First-principles data

compound, space group, case, functional, remark, result
hafnon (HfSiO₄), -, "Si–Y defect pair (Si_Hf–Y_Hf), charge state -1", r2SCAN, such values missed their lab check, "initial-state O 1s core-level binding energy shift relative to the pristine crystal for an atom 1.2 Å from the defect center 0.26 eV; initial-state O 1s core-level binding energy shift relative to the pristine crystal for an atom 1.4 Å from the defect center 0.23 eV; initial-state O 1s core-level binding energy shift relative to the pristine crystal, averaged over 2 atoms at 2.6 Å from the defect center (lower value of 2 inequivalent site types at that distance) -0.69 eV; mean O 1s BE shift vs. defect-free bulk in the initial-state approximation (2 atoms 2.6 Å from the defect centre, higher-valued of 2 groups at this distance) 0.42 eV; initial-state O 1s core-level binding energy shift relative to the pristine crystal for an atom 3.0 Å from the defect center -0.52 eV; initial-state O 1s core-level binding energy shift relative to the pristine crystal for an atom 3.1 Å from the defect center 0.18 eV"
ordered Hf₀.₅Zr₀.₅O₂, Pc, "C–Ta defect pair (C_O–Ta_Hf), polar o-phase, (001) planes stacked Hf/Zr/Hf/Zr, q = -3, O site with 2 × d(Hf–O) of 2.13–2.25 Å and 2 × d(Zr–O) of 2.13–2.26 Å", r2SCAN, such values missed their lab check, "initial-state O 1s core-level binding-energy shift relative to the perfect crystal (single atom 2.2 Å from the defect center, lower value of the 2 inequivalent sites at that distance) -0.40 eV; O 1s BE(defective) − BE(pristine), initial state only, single atom, higher-valued of 2 kinds of site at 2.2 Å from the defect centre -0.08 eV; initial-state O 1s core-level binding energy shift relative to pristine bulk for an atom 2.7 Å from the defect center (3rd highest value among 3 inequivalent site types at that distance) -0.87 eV; initial-state ΔEB(O 1s) w.r.t. perfect crystal (one atom at r = 2.7 Å from defect center, 2nd highest value of 3 site types at this r) -0.57 eV; oxygen 1s initial-state core-level shift (CLS) in binding energy with respect to the pristine crystal, for the one atom with the highest value among 3 inequivalent types 2.7 Å from the center of the defect -0.31 eV; initial-state O 1s core-level binding energy shift relative to the pristine crystal for an atom 3.0 Å from the defect center -0.22 eV"
beta-Ga₂O₃, -, "Li–N defect pair (Li_Ga–N_O), charge state +3, O site with 3 Ga neighbours at 1.84–1.94 Å and Ga site with 4 O neighbours at 1.84–1.87 Å", r2SCAN, such values missed their lab check, "initial-state O 1s core-level binding energy shift relative to the pristine crystal for an atom 3.3 Å from the defect center 1.41 eV; initial-state O 1s core-level binding-energy shift relative to the perfect crystal (single atom 3.5 Å from the defect center, lower value of the 2 inequivalent sites at that distance) 0.93 eV; O 1s BE(defective) − BE(pristine), initial state only, single atom, higher-valued of 2 kinds of site at 3.5 Å from the defect centre 1.03 eV; initial-state O 1s core-level binding energy shift relative to the pristine crystal for an atom 3.7 Å from the defect center 1.09 eV; initial-state O 1s core-level binding energy shift relative to the pristine crystal for an atom 4.1 Å from the defect center 1.36 eV"
monoclinic ZrO₂, P2₁/c, "Si–Si defect pair (Si_Zr–Si_Zr), charge state 0", r2SCAN, such values missed their lab check, initial-state O 1s core-level binding energy shift relative to the pristine crystal for an atom 0.8 Å from the defect center 0.54 eV; initial-state O 1s core-level binding energy shift relative to the pristine crystal for an atom 1.9 Å from the defect center -0.34 eV; initial-state O 1s core-level binding energy shift relative to the pristine crystal for an atom 2.1 Å from the defect center -0.10 eV; initial-state O 1s core-level binding energy shift relative to the pristine crystal for an atom 2.4 Å from the defect center -0.10 eV; initial-state O 1s core-level binding energy shift relative to the pristine crystal for an atom 2.5 Å from the defect center 0.37 eV; initial-state O 1s core-level binding energy shift relative to the pristine crystal for an atom 2.6 Å from the defect center 0.00 eV
alpha-Al₂O₃, R-3c, "Ga–Hf defect pair (Ga_Al–Hf_Al), charge state -1", r2SCAN, such values missed their lab check, O 1s binding-energy shift from the defect-free crystal in the initial-state approximation (average of 3 atoms 1.9 Å from the defect center) -1.29 eV; O 1s binding-energy shift from the defect-free crystal in the initial-state approximation (average of 3 atoms 2.7 Å from the defect center) -0.38 eV; O 1s binding-energy shift from the defect-free crystal in the initial-state approximation (average of 3 atoms 3.1 Å from the defect center) -0.62 eV
monoclinic HfO2, P21/c, "N on O's site next to interstitial Li, charge 0, on the O site with 4 Hf at 2.14 to 2.25 Å", r2SCAN, such values missed their lab check, "initial-state O 1s core-level binding energy shift relative to the pristine crystal for an atom 2.2 Å from the defect center 0.16 eV; initial-state O 1s core-level binding energy shift relative to the pristine crystal for an atom 2.3 Å from the defect center 0.01 eV; O 1s binding-energy shift from the defect-free crystal in the initial-state approximation (average of 2 atoms 2.6 Å from the defect center, 3rd highest shift of 3 distinct groups at that distance) -0.06 eV; initial-state ΔEB(O 1s) w.r.t. perfect crystal (one atom at r = 2.6 Å from defect center, 2nd highest value of 3 site types at this r) 0.07 eV; oxygen 1s initial-state core-level shift (CLS) in binding energy with respect to the pristine crystal, for the one atom with the highest value among 3 inequivalent types 2.6 Å from the center of the defect 0.14 eV; initial-state O 1s core-level binding energy shift relative to the pristine crystal for an atom 3.3 Å from the defect center 0.10 eV"
α-quartz GeO₂, P3₁21, "Hf–H defect pair (Hf_Ge–Hᵢ), charge state +1", r2SCAN, such values missed their lab check, initial-state O 1s core-level binding energy shift relative to the pristine crystal for an atom 3.9 Å from the defect center 0.56 eV; initial-state Ge 2p core-level binding energy shift relative to the pristine crystal for an atom 4.3 Å from the defect center 0.75 eV
rutile TiO2, P42/mnm, "F on O's site next to a vacancy of O, charge +3", r2SCAN, such values missed their lab check, initial-state O 1s core-level binding energy shift relative to the pristine crystal for an atom 2.1 Å from the defect center 0.06 eV; initial-state O 1s core-level binding energy shift relative to the pristine crystal for an atom 2.4 Å from the defect center 0.11 eV; initial-state O 1s core-level binding energy shift relative to the pristine crystal for an atom 2.5 Å from the defect center 0.01 eV; initial-state O 1s core-level binding energy shift relative to the pristine crystal for an atom 2.6 Å from the defect center -0.02 eV; initial-state O 1s core-level binding energy shift relative to the pristine crystal for an atom 3.1 Å from the defect center 0.20 eV; initial-state O 1s core-level binding energy shift relative to the pristine crystal for an atom 3.2 Å from the defect center 0.50 eV
hexagonal La2O3, P-3m1, "Ge on La's site, charge -3", r2SCAN, such values missed their lab check, initial-state O 1s core-level binding energy shift relative to the pristine crystal for an atom 3.7 Å from the defect center -0.26 eV
cubic Sc₂O₃, -, "Zr on the Sc site, -1 charge state, on the scandium site with 6 oxygen neighbors between 2.08 and 2.16 Å", r2SCAN, such values missed their lab check, initial-state O 1s core-level binding energy shift relative to the pristine crystal for an atom 4.1 Å from the defect center -0.37 eV; initial-state O 1s core-level binding energy shift relative to the pristine crystal for an atom 4.6 Å from the defect center -0.28 eV; initial-state O 1s core-level binding energy shift relative to the pristine crystal for an atom 5.1 Å from the defect center -0.39 eV
α-SnO, -, "Y–vacancy defect pair (Y_Sn–V_Sn), charge state -1", r2SCAN, such values missed their lab check, "initial-state O 1s core-level binding energy shift relative to the pristine crystal for an atom 0.7 Å from the defect center -0.90 eV; initial-state O 1s core-level binding energy shift relative to the pristine crystal for an atom 2.7 Å from the defect center -0.80 eV; initial-state O 1s core-level binding energy shift relative to the pristine crystal for an atom 3.2 Å from the defect center -0.43 eV; initial-state O 1s core-level binding energy shift relative to the pristine crystal for an atom 3.3 Å from the defect center -0.30 eV; initial-state O 1s core-level binding-energy shift relative to the perfect crystal (single atom 3.4 Å from the defect center, lower value of the 2 inequivalent sites at that distance) -0.29 eV; O 1s BE(defective) − BE(pristine), initial state only, single atom, higher-valued of 2 kinds of site at 3.4 Å from the defect centre -0.17 eV"
C-type Y₂O₃, -, "Al–Ge defect pair (Al_Y–Ge_Y), q = -1, sites: Y (6 O at 2.25–2.33 Å) and Y (6 O at 2.28 Å)", r2SCAN, such values missed their lab check, initial-state O 1s core-level binding energy shift relative to the pristine crystal for an atom 3.5 Å from the defect center -0.80 eV; initial-state O 1s core-level binding energy shift relative to the pristine crystal for an atom 3.7 Å from the defect center -0.09 eV; initial-state O 1s core-level binding energy shift relative to the pristine crystal for an atom 3.8 Å from the defect center 0.17 eV; initial-state O 1s core-level binding energy shift relative to the pristine crystal for an atom 4.4 Å from the defect center -0.92 eV; initial-state O 1s core-level binding energy shift relative to the pristine crystal for an atom 5.0 Å from the defect center -0.50 eV; initial-state O 1s core-level binding energy shift relative to the pristine crystal for an atom 5.4 Å from the defect center -0.43 eV
rhombohedral LaAlO₃, R-3c, "Co on the Al site, charge state 0", r2SCAN, such values missed their lab check, O 1s binding-energy shift from the defect-free crystal in the initial-state approximation (average of 6 atoms 1.9 Å from the defect center) 0.33 eV